Compound, Space group, System, Method, Remark, ⁹¹Zr hyperfine interaction tensor eigenvalue closest to zero [MHz], Zirconium-91 principal hyperfine coupling (intermediate in magnitude) [MHz], A(⁹¹Zr) principal value (largest in magnitude) [MHz]
monoclinic ZrO2, P21/c, "Mg on Zr's site next to a vacancy of O, charge +1, spin 1/2, on the O site with 3 Zr at a mean 2.09 Å, about C1 symmetry, nucleus: Zr with 7 O at 2.04 to 2.28 Å, 4.64 Å from the atom with the most spin", HSE06, this charge is never the stable one; the isotropic part is numerically unsure by about 3 MHz; the isotropic part lacks core polarization, -1.75, -1.75, -4.88